## CaRhSiN (P4/nmm), neutral Si vacancy, 32-atom cell, from the pure elements
DFT-PBEsol results
formation energy E_f: 5.8 eV

## RhCo5Ni2 (Pmmn), neutral Co-on-Ni antisite, 32-atom cell, from the pure elements
hybrid DFT (HSE06) results
remark: doubtful: it includes the strain energy of another functional's geometry
formation energy E_f: -0.4 eV

## post-perovskite MnGeO3, neutral Ge-on-Mn antisite (GeMn), 30-atom cell, μi = μi(pure element)
DFT (r2SCAN) results
remark: not the ground state
formation energy E_f: 2.5 eV

## monoclinic In7P3AsSb3 (#8), neutral P-on-In antisite (PIn) (site 6 of 7), 42-atom cell, μi = μi(pure element)
DFT (r2SCAN) results
formation energy E_f: 2.6 eV

## Ru3Co (P-6m2), neutral Ru vacancy (next to 12 Ru), 36-atom cell, Co-rich
DFT (r2SCAN) results
formation energy E_f: 2.6 eV

## orthorhombic FeAs2O (#26), neutral missing O atom (VO), 32-atom cell, μi = μi(pure element)
rVV10 results
formation energy E_f: 2.6 eV

## trigonal Zr3RuZn2 (#164), neutral Zn-on-Ru antisite (ZnRu), 36-atom cell, μi = μi(pure element)
DFT (r2SCAN) results
formation energy E_f: 0.4 eV

## triclinic LiFeO3 (#1), neutral missing Fe atom (VFe) (site 2 of 2), 30-atom cell, μi = μi(pure element)
hybrid DFT (HSE06) results
remark: not the ground state; doubtful
formation energy E_f: 10.4 eV